First-principles data

formula	system	functional	remark	result
N dopant at the O site of amorphous In-Zn-O with cation ratio In:Zn = 1:3	site: O, original bonds: Zn 1.96/1.96/2.00/2.05 Å, Fermi level: CBM, reference states: ½N2 and ½O2	DD-PBE0	a learned potential made the glass; not checked against measurements, and a related check on crystals missed; a single hole may be bound too weakly; one site in one model	formation energy in charge state 0 4.76 eV
amorphous Si3N4 with 4.3×10¹⁴ cm⁻² NH2 and 4.3×10¹⁴ cm⁻² NH	1-octanethiol adsorbed, surface cell area 2.33 nm²	r²SCAN+rVV10	one patch of a glass that a learned potential made; the slab has a lower form	nearest-neighbor distance from the molecule's H to surface N 2.00 Å; nearest-neighbor distance from the molecule's S to surface H 2.45 Å; Bader net charge of the adsorbate -0.05 e
adsorbate-free Ir(111)	C atom (in C6H18N3Si; bonded to 3 H and N; C-N 1.45 Å) of reacted SiH(NMe2)3 (split into C6H18N3Si (on Ir) and H (on Ir)), 0.98 nm⁻² coverage	r²SCAN on r²SCAN+rVV10 geometries	other products may be lower; the hole is probably overscreened in this small cell	Q_Bader of C (final state, incl. core-hole charge) -0.74 e; ΔN_Bader of the adsorbate (core-hole state minus ground state, overestimates charge transfer) 0.53
CCHCCHC adsorbed on O-precovered Ru(0001) with 9.8 O atoms per nm²	supercell area of 1.02 nm²	rev-vdW-DF2	the layer rearranges into a higher form than its reference, and a lower one may exist	d_min(C–Ru), adsorbate C to surface Ru 1.99 Å; length of the longest C-C bond within the adsorbed species 1.48 Å; longest C–H bond in the adsorbed species 1.10 Å
clean W(110) vs. amorphous TiO2 with 4.1 OH/nm²	initial uptake of tetrakis(dimethylamido)hafnium after the inhibitor acetylacetone (enol) (100 Pa; a layer with a one-molecule gap in each cell wherever it stays), precursor partial pressure 10 Pa	transition-state theory on r²SCAN+rVV10 (no better than guessing on published processes)	this method missed its lab check on sticking probabilities; first steps on ideal surfaces, not a film's selectivity; one patch of a glass that a learned potential made; this approach missed its lab check on selectivity; uptake on W(110) is rough	log10 of the uptake rate ratio of W(110) to TiO2 at 150 °C -3.4
amorphous oxide with a metal composition of In:Ga:Zn = 2:1:3	Zn atom (bonded to 4 O; 3.37 Å from the defect) at an O vacancy (charge 0; the missing O was bonded to 2 In, 1 Ga and 1 Zn; nearest metals In at 1.9 Å, In at 2.2 Å, Ga at 2.4 Å, Zn at 3.0 Å and Zn at 3.4 Å)	r2SCAN meta-GGA	not checked against measurements; a learned potential made the glass; includes a lasting rearrangement of the glass; with the core hole its sign may differ	Zn 1s XPS binding energy shift (initial-state approximation) referenced to the mean of all Zn sites in the defect-free film 0.12 eV; Zn 1s binding energy shift in the initial-state approximation, relative to the same atom without the defect 0.00 eV
I atom loss from gaseous TiOI to form TiO	-	PBE0-D3(BJ)//ωB97X-D3(BJ)	not checked against measurements	BDE(0 K) 3.24 eV
heavily tin-doped germanium (Fd-3m, 3.12% of sites substituted, 1.4×10²¹ cm⁻³)	periodic neutral impurities, r2SCAN lattice of the undoped host, spin-orbit coupling neglected, conduction band minimum taken at the L point	r2SCAN meta-GGA	not checked against measurements	Γ-valley offset from the conduction band edge in the undoped material -0.062 eV; Γ-valley energy relative to the conduction band edge (doped minus undoped) 0.020 eV; CBM-referenced energy of the pristine host's conduction valley at 0.81 of the Γ→X path 0.346 eV; change in E_valley − Ec on doping for the conduction valley at k = 0.81 ΓX -0.035 eV
unmodified WO3(001) in the monoclinic phase	ordered monolayer of the carboxylic acid C5H10O2 (R-COOH → RCOO* + H*, R = butyl, H* on a surface anion), areal density 1.84 nm⁻², 1-molecule supercell	optB88-vdW on rev-vdW-DF2 geometries	this kind of calculation missed its lab check; such changes were mostly too negative; protons moved, so the layer isn't quite the equation's product	work function shift ΔΦ on coating (vacuum-level step, excluding band bending) -1.42 eV
loss of one O atom from adsorbed HCOOH to the Ni(111) surface, leaving CHOH* and O*	-	rev-vdW-DF2	not checked against measurements	ΔE_rxn (species adsorbed separately) 0.06 eV
Ti(CH3CH(CH2)CH3)I3* → TiI3* + CH3CH(CH2)CH3* on the Al-terminated Al3Ti(110) surface	-	RPBE//rev-vdW-DF2	this method puts whole depositions too far uphill	ΔE_rxn (species adsorbed separately) -0.39 eV
reaction MoHCp(CO)3(g) + 1/2 (CH3)2NNH2(g) → Mo(s) + CpH(g) + 1/4 CH2CHCCH(g) + 1/2 CH3NCH2(g) + 3/2 CO2(g) + 1/2 HCN(g)	-	CCSD(T) with measured sublimation enthalpies	-	enthalpy of reaction at 298 K 0.19 eV